First-principles data

Within DFT-r2SCAN, CaSn3Te4 [Pm-3m, no. 221] (remark: doubtful) is found to have an energy of mixing from SnTe and CaTe in the Fm-3m structure of 10.86 meV/atom.